derived from the study of a defect (r²SCAN, against HSE06's band edges), and from the study of self-trapping (r²SCAN, with the carrier's self-interaction removed) run on BaNb2O6 (Pbam), interstitial H finished: energy change on substituting a proton for a hole = -1.65 eV
derived from the study of a defect (r²SCAN, against HSE06's band edges), and from the study of self-trapping (r²SCAN, with the carrier's self-interaction removed) run on rhombohedral scandium molybdate (R3̄c, No. 167), interstitial H atom finished: energy change on substituting a proton for a hole = -1.69 eV